Calculations on GaCu15 (P4/mmm, tetragonal) with DFT (r2SCAN) yield an interband ε2 (3 eV) of 7.1 and an interband ε2 (5 eV) of 6.7. Calculations on CdCu2Zr (Fm-3m, cubic) with DFT (r2SCAN) yield an interband ε2 (0.5 eV) of 23, an interband ε2 (0.75 eV) of 34, an interband ε2 (1 eV) of 30, an interband ε2 (1.25 eV) of 24, an interband ε2 (1.5 eV) of 19 and an interband ε2 (2 eV) of 9.6.